{"compound": "trigonal GaIn2La3", "space_group": "P-3m1", "system": "+0.8% biaxial strain parallel to (11-20)", "method": "HISS+SOC", "calculated bandgap energy [eV]": 0.0}
{"compound": "tetragonal CdFe2Ti", "space_group": "P4/mmm", "method": "r2SCAN+rVV10", "remark": "doubtful", "calculated bandgap energy [eV]": 0.0}
{"compound": "CaYSeS", "space_group": "P4mm", "method": "HSE06", "calculated bandgap energy [eV]": 0.0}
{"compound": "orthorhombic AgPS", "space_group": "Pnma", "method": "rSCAN", "calculated bandgap energy [eV]": 0.3}